| Crystal | Symmetry | Theory | Remark | Configurational energy (P-3m1 ordering taken as zero) [meV atom⁻¹] |
|---|---|---|---|---|
| Pd<sub>2</sub>AuCuSn<sub>4</sub> | P-31m | vdW-DF3-opt2 | doubtful: it includes the strain energy of another functional's geometry | 10.66 |